First-principles data

r2SCAN predicts that La3Zn4Ge4 in Immm, no. 71 has an average partial charge on lanthanum by Bader partitioning of 1.45 e, an average partial charge on zinc by Bader partitioning of -0.13 e and an average partial charge on germanium by Bader partitioning of -0.96 e.
r²SCAN+U predicts that TlMnInF6 in P-31c, no. 163 has an average partial charge on thallium by Bader partitioning of 0.93 e, an average partial charge on manganese by Bader partitioning of 1.65 e, an average partial charge on indium by Bader partitioning of 2.18 e and an average partial charge on fluorine by Bader partitioning of -0.79 e.
r²SCAN+rVV10 gives KCdSnBr5 in C2/c, no. 15 an average partial charge on potassium by Bader partitioning of 0.87 e, an average partial charge on cadmium by Bader partitioning of 1.03 e, an average partial charge on tin by Bader partitioning of 1.21 e and an average partial charge on bromine by Bader partitioning of -0.62 e.
r2SCAN gives Ba2AcRhO6 in C2/m, no. 12 an average partial charge on barium by Bader partitioning of 1.58 e, an average partial charge on rhodium by Bader partitioning of 1.86 e, an average partial charge on actinium by Bader partitioning of 2.19 e and an average partial charge on oxygen by Bader partitioning of -1.20 e.
r²SCAN+rVV10 predicts that Rb2PoAt6 in I4/m, no. 87 has an average partial charge on rubidium by Bader partitioning of 0.84 e, an average partial charge on polonium by Bader partitioning of 0.86 e and an average partial charge on astatine by Bader partitioning of -0.42 e.
r²SCAN+rVV10 gives C30H26F8S2 in P-1, no. 2 an average partial charge on carbon by Bader partitioning of 0.16 e, an average partial charge on hydrogen by Bader partitioning of 0.00 e, an average partial charge on sulfur by Bader partitioning of 0.29 e and an average partial charge on fluorine by Bader partitioning of -0.68 e.
r2SCAN predicts that Hf2Mn3Ni in R-3m, no. 166 has an average partial charge on hafnium by Bader partitioning of 1.13 e, an average partial charge on manganese by Bader partitioning of -0.38 e and an average partial charge on nickel by Bader partitioning of -1.12 e.
r2SCAN gives RbScF4 in Cmcm, no. 63 an average partial charge on rubidium by Bader partitioning of 0.92 e, an average partial charge on scandium by Bader partitioning of 2.26 e and an average partial charge on fluorine by Bader partitioning of -0.79 e.
r²SCAN+rVV10 predicts that BiMnSe3 in P21/m, no. 11 has an average partial charge on bismuth by Bader partitioning of 1.11 e, an average partial charge on manganese by Bader partitioning of 1.19 e and an average partial charge on selenium by Bader partitioning of -0.77 e.
r2SCAN predicts that Rh6CuAl5 in Cmmm, no. 65 has an average partial charge on rhodium by Bader partitioning of -1.76 e, an average partial charge on copper by Bader partitioning of 0.16 e and an average partial charge on aluminum by Bader partitioning of 2.08 e.
r2SCAN gives Ni2SbTe3 in C2/m, no. 12 an average partial charge on nickel by Bader partitioning of -0.03 e, an average partial charge on antimony by Bader partitioning of 0.26 e and an average partial charge on tellurium by Bader partitioning of -0.06 e.
r2SCAN gives Y2InSn2 in P4/mbm, no. 127 an average partial charge on yttrium by Bader partitioning of 1.56 e, an average partial charge on indium by Bader partitioning of -0.45 e and an average partial charge on tin by Bader partitioning of -1.33 e.